Q: What does r²SCAN+U give for MgMn3O4 [P-43m]?
A: The rigidity modulus is 33 GPa and the Young's modulus is 90 GPa.

Q: What does r²SCAN give for ordered CrSn$_{0.5}$Ge$_{0.5}$ [P2$_1$/m, no. 11]?
A: The ρ is 6.90 g/cm^3, the decomposition energy (negative if stable) is 80 meV/atom, the cohesive energy is 3.46 eV per atom and the electronic density of states at the Fermi level N(E$_F$) is 0.35 per eV per atom.

Q: What does r²SCAN+U give for MnRhZrO5 [P21/c] (remark: the magnetic order is undecided)?
A: The max. atomic moment is 3.43 μB, the magnetisation μ$_{0M}$ is 0.00 T and the min(E$_{non}$-FM) − E$_{FM}$ is -2 meV per magnetic atom.

Q: What does r²SCAN+U+rVV10 give for RuTiNi$_2$Cl$_{12}$ [P312, no. 149]?
A: The E$_f$ is -1.14 eV per atom.

Task: estimate the r²SCAN result for Cs2Sr(TeO4)(TeO3) [P3m1].
Answer: V/N 23.9 Å3/atom

Task: estimate the r²SCAN result for Ru$_3$CrSi$_2$(0001) surface [P$\bar{3}$m1, no. 164].
Answer: work function 4.43 eV

Task: estimate the r²SCAN+rVV10 result for RhFeLa$_2$Te$_6$ [Cmcm, no. 63].
Answer: magnetization M 0.37 Bohr magnetons per atom

Q: What does r²SCAN give for InNiCu$_2$ [C2/m, no. 12]?
A: The V/N is 14.1 Å3/atom.